Simulation summary

B3LYP-D4/C-PCM with no outer waters predicts that the aqueous [Ce(C2H4NO2)(H2O)6]²⁺ ion (dodecahedral, doublet, ligand bound by 1 O on N and 1 carbonyl O, protonated at amide N; ligand, in any protonation state: acetohydroxamate) has a bond length from Ce to the ligand's O on N of 2.395 Å, a bond length from Ce to the ligand's carbonyl O of 2.461 Å, a shortest bond length from Ce to water of 2.583 Å and a longest bond length from Ce to water of 2.628 Å.